First-principles data

formula	space group	case	theory	result
TiMo3N2 (100) surface	Imm2, no. 44	8.5 Å film	GGA-PBE	work function 3.81 eV
Ba2PbSnO6	C2/m	-	HSE06@PBE	computed widest gap near the Fermi level 1.112 eV; computed gap between filled and empty levels 0.933 eV